Calculated properties

According to rev-vdW-DF2, F loss from Ta(NH)F3* to give Ta(NH)F2* and F* on the N-terminated (10-11) facet of epsilon-TaN (remark: an earlier saddle may be higher) has a length of the breaking Ta-F bond in the transition state of 2.87 Å, a magnitude of the TS imaginary frequency with the slab atoms held fixed of 107 cm^-1, a Q_ads^TS (Bader, net) of -0.72 e and a ZPVE correction to the forward barrier height of -0.04 eV.